Computed values

When an ordered monolayer of the thiol C12H23F3S (R-SH → RS* + ½ H2, R = 12,12,12-trifluorododecyl) on bare Mo(110) (3.58 molecules per nm², 1 per cell) is calculated with rev-vdW-DF2, the no. of gauche bonds in tails is 0 per cell, the average number of molecule–surface bonds is 3 per molecule and the mean bond length between adsorbate S and surface Mo is 2.47 Å.

We ran HSE06 on r²SCAN geometries on an In atom (neighbours O at 2.05, 2.09, 2.11, 2.15 and 2.49 Å; nearest metal Ga at 3.04 Å; 3.69 Å from the defect) at an O vacancy holding one H (charge 0; as H on metal; the missing O was bonded to 2 In and 1 Zn; nearest metals Zn at 1.9 Å, In at 2.2 Å, In at 2.2 Å, In at 3.2 Å and Zn at 3.2 Å) in low-density amorphous InGaZnO4 (5.53 g/cm³) (remark: not checked against measurements; a learned potential made the glass; it may ionize in a larger cell; this method's Ga and In couplings were 30 to 70% too small in two measured radicals; the isotropic part lacks core polarization; this form is never the stable one in HSE06) and found that its ¹¹⁵In Fermi contact hyperfine coupling is 55.4 MHz, its ¹¹⁵In HFCC (smallest-magnitude principal component) is 53.9 MHz, its middle eigenvalue of the In-115 hyperfine matrix (ordered by magnitude) is 54.2 MHz and its largest-magnitude eigenvalue of the In-115 hyperfine matrix is 58.1 MHz.

We ran r²SCAN-D4/SMD//B3LYP-D4 on the aqueous cleavage of the Si-N bond of Si(NHSiH3)2F-NHSiH3 (a cluster model of silicon nitride) by HF with acetic acid (3 further explicit waters, etchant at 1 mol/L, its parts already together, associative path) (remark: this method missed its lab check; ωB97M-V's Si-N barriers are far below those from measured etch rates) and found that its Gibbs energy of activation at 25 °C taken as the largest increase from the reactants or any preceding minimum is 37.0 kJ/mol and its log10 of the pseudo-first-order Eyring rate constant per bond in s⁻¹ at 25 °C and 1 mol/L preassociated etchant is 6.3.

When gaseous WO(OMe)2 (name: dimethoxooxotungsten) is calculated with B2GP-PLYP-D3(BJ)//ωB97X-D3(BJ) (remark: not checked against measurements), the IP_vert is 7.29 eV, the AIE is 7.14 eV, the adiabatic electron affinity Eea is 0.39 eV and the anion VDE is 1.12 eV.

When C substituting for Si at the coincidence interface of Si-terminated CoSi2(111) with β-Si3N4(0001) (one solute atom per 0.49 nm², matched at 4:1 surface cells, rotated by 0°, Si3N4 strained by -1.2% and -1.2%) is calculated with r2SCAN meta-GGA (remark: this method missed its lab check; an idealized interface, with no sites tried inside the Si3N4; the fracture surfaces are metastable), the Rice-Wang strengthening energy per solute atom (positive = strengthening, negative = embrittling), solute remaining on the CoSi2 surface is 0.23 eV and the change in Griffith work of interfacial separation due to the solute, per unit area, solute on the CoSi2 free surface after cleavage is 0.08 J/m².

We ran RPBE on diffusion of the Si self-interstitial along the metastable form of the coincidence interface of Si-terminated NiSi2(111) with N-terminated TiN(111) (matched at 7:12 surface cells, rotated by 10.9°, TiN strained by -2.8% and -2.8%) (remark: the same calculation in r2SCAN missed its lab check; an idealized interface; a path might leave an antisite behind; the clean interface may be only metastable) and found that its migration barrier along [-101] is 1.28 eV and its migration barrier along [1-21] is 1.28 eV.

When an N dangling bond bonded to two Ga and one Al, close to the interface of Si3N4 on polar Al0.25Ga0.75N faces (0.9 Å into the Al0.25Ga0.75N from interface 2, the N face, (000-1), of Al0.25Ga0.75N against Si3N4, total charge 0, reaction: N• + H2 → N-H + H) is calculated with HISS (remark: one path at one site in one model; the released atom ends up bonded, not free; an end point may not be fully relaxed; not checked against measurements), the initial-state energy on the reaction path, measured from the bare neutral dangling bond and isolated H2 is 0.12 eV and the ΔE of reaction, isolated reactants to isolated products is -0.39 eV.

We ran r²SCAN+rVV10 on wurtzite AlN doped with Zr (6.25% of cation sites), charge-compensated by cation vacancies (2.08% of cation sites) (stress-free, one quasi-random Al44Zr3N48 cell, uniform polarization reversal through the layered hexagonal structure) (remark: not checked against measurements) and found that its ferroelectric switching barrier is 162.3 meV per formula unit, its energy of the switched state referenced to the as-built state, dopants staying on the same sites is 0.1 meV per formula unit and its spontaneous polarisation along c, taken as half the switched charge is 125.7 μC cm⁻².

We ran r2SCAN meta-GGA on zinc-blende-type AlN alloyed with Ca and Zr at cation fractions of 12.5% and 12.5%, respectively (stress-free, one quasi-random Al36Ca6Zr6N48 cell) (remark: not checked against measurements) and found that its cell length a is 4.554 Å.

When Nb3Te4 (#176) (r2SCAN structure) is calculated with PBEsol + Boltzmann transport with a constant mean free path (remark: the same calculation in r2SCAN missed its lab check; without dispersion, so weakly bound layers or chains may lie too far apart; so anisotropic that a polycrystal's value can lie far from the mean), the 295 K Hall concentration (unsigned, from the mean Hall coefficient) is 0.170 ×10²² cm⁻³.

We ran scalar-relativistic PBE0 on an isolated pair of neutral H and Ta atoms (lowest electronic state found, head-on collision, by centre-of-mass energy) (remark: not checked against measurements; lacks spin-orbit coupling, which matters here) and found that its turning-point distance for a collision energy of 1 eV is 1.226 Å, its turning-point distance for a collision energy of 3 eV is 1.140 Å, its turning-point distance for a collision energy of 10 eV is 0.968 Å, its turning-point distance for a collision energy of 30 eV is 0.764 Å and its turning-point distance for a collision energy of 100 eV is 0.542 Å.

We ran ωB97X-D3(BJ) on gaseous TaCl4(OEt)⁻ (doublet, anion of: tetrachloro(ethoxo)tantalum) and found that its Hirshfeld charge on Ta is 0.48 e, its least positive Hirshfeld charge at a single Cl center is -0.36 e, its most positive stockholder (Hirshfeld) charge of any Cl atom is -0.29 e, its partial charge of the coordinated ethoxy group in the Hirshfeld scheme is -0.20 e, its Hirshfeld ρs(Ta) is 0.78 and its least positive Hirshfeld spin population of any chlorine atom is 0.05.